Simulation summary

Ni2CrVO6 in R3 (double counting: fixed, bands: r2scan, kelvin: 600, wavelength: 633) was studied in r2SCAN+DMFT at 600 K with no U on the anions and a fixed double counting, paramagnetic, at long wavelengths, where its long-wavelength index of refraction from dynamical mean-field theory equals 3.32.

Within PBEsol+DMFT at 600 K with no U on the anions, paramagnetic, at long wavelengths, Fe4Sr4O11 in No. 65 (double counting: following, bands: pbesol, kelvin: 600, wavelength: 633) is found to have a long-wavelength index of refraction from dynamical mean-field theory of 3.20.

Within PBEsol+DMFT at 600 K with no U on the anions, paramagnetic, at long wavelengths, FePr2LiO6 in No. 14 (double counting: following, bands: pbesol, kelvin: 600, wavelength: 633) is found to have a long-wavelength index of refraction from dynamical mean-field theory of 2.73.

Within r2SCAN+DMFT at 600 K with no U on the anions, paramagnetic, at long wavelengths, CrV2O4 in Imma (double counting: following, bands: r2scan, kelvin: 600, wavelength: 633) is found to have a long-wavelength index of refraction from dynamical mean-field theory of 2.36.